At the PBEsol ΔSCF on r2SCAN+rVV10 geometries level, an N atom (in C6H18N3Si; bonded to 2 C and Si; one of 2 alike) of the adsorbed product of the step O-H* + SiH(NMe2)3 → O-Si(NMe2)3* + H2 on hydroxylated α-cristobalite SiO₂(101) (single silanols, 4.9 OH/nm²) (coverage 0.61 per nm²) (remark: not checked against measurements; the product may have lower forms) shows a chemical shift ΔEb of the N 1s core level relative to N with 2 C and one Si as bonded neighbours in an isolated HSi(NMe2)3 molecule of 0.20 eV.
According to HSE06 ΔSCF on r2SCAN geometries, the Si_N-V_N associate in β-Si₃N₄ (charge -2, on the N site with 3 Si at 1.73 to 1.74 Å, atom: N with 3 Si at 1.66 to 1.82 Å, 2.8 Å from the defect) (remark: such values missed their lab check) has a nitrogen 1s core-electron binding energy minus its value at the same site in the defect-free lattice of -2.09 eV and a N 1s core-level binding energy shift relative to the average over N sites in the perfect crystal of -1.99 eV.